First-principles data

Within PBEsol on HSE06 bands, negative charge carriers (e⁻) in cubic boron nitride (space group F-43m) (remark: The power factor isn't converged with the carriers' mesh of wavevectors) is found to have a drift mobility at 300 K of 1500 cm²/(V s), a weighted mobility at 300 K of 1200 cm²/(V s), a diffusion coefficient at 300 K of 39 cm²/s, a momentum relaxation time at 300 K of 310 fs, an acoustic branches share of resistance to nearest 5 percent of 70 and a conductivity mass at 300 K of 0.37 m_e.